compound, case, method, remark, result
otherwise hydrogen-terminated Ge(001) 2x1 surface, "reaction SiH3CH3(g) → SiH3* + CH3* (dissociative adsorption; SiH3 goes to the Sn atom and CH3 to the Ge atom) at neighbouring atoms of two dimers in one row (bare Ge and bare Sn), 2.56 nm² cell", HSE06-D3(BJ)//r2SCAN+rVV10, r2SCAN+rVV10 missed its lab check on barriers, activation barrier relative to the adsorbed state 1.34 eV; saddle-point energy relative to the separated reactants 0.69 eV; activation energy of the reverse reaction 2.33 eV; overall energy barrier (largest rise from any state to a later one) 1.34 eV
fluorinated bixbyite In2O3(111) with 3.4 F/nm², "ligand transfer F* + SiCl2(CH3)2 → Cl* + SiFCl(CH3)2, which hands Cl to a top In atom (originally bonded to 3 O and 3 F), 1.78 nm² cell", HSE06-D3(BJ)//r2SCAN+rVV10, r2SCAN+rVV10 missed its lab check on barriers; the reagent may bind far more strongly at the surface's O, activation barrier relative to the adsorbed state 0.79 eV
bare (0001) face of hexagonal-phase La2O3, "etch step *La + *OH + HF(g) → *La-F + H2O(g) (HF turning OH into H2O; once the site has reacted with 1 HF), 1.20 nm² cell", rev-vdW-DF2//r2SCAN+rVV10, not checked against measurements; a barrierless path may exist; a higher saddle may lie on the way; no saddle was found, Ea from the start of the path 0.74 eV
monoclinic HfO2(001) hydroxylated to 7.6 bridging OH/nm², "reaction O-H* + O-SiH3* → (O)2SiH2* + H2 (later ligand exchange; following O-H* + SiH3(NiPr2) → O-SiH3* + HNiPr2; the grafted Si is bonded to one O of the surface), 1.06 nm² cell", r2SCAN+rVV10, this method missed its lab check on barriers; may be largely strain, "barrier height ΔE‡ 0.82 eV; activation barrier for the reverse reaction, starting from the adsorbed products 0.74 eV"